Simulation summary

* Mg$_3$Mn$_9$O$_{16}$ (No. 5): r2SCAN meta-GGA largest local spin magnetic moment μ$_{spin}$ 4.420 μ_B
* Ag$_2$In$_2$GeS$_6$ (No. 9), under +3.38% shear between [010] and [001]: r2SCAN+rVV10 electron effective mass m* 0.23 mₑ
* Ga$_2$Al$_2$GeO$_8$ (No. 8): SevenNet-l3i5 (machine-learned potential) B$_0$ 158 GPa
* Pd$_2$NiSi$_6$ (No. 139), at the lattice parameters of Co$_2$NiSi$_6$: GGA-PBEsol average nearest-neighbor distance 2.285 Å, ⟨d⟩ from the Pd site to its 8 NNs 2.341 Å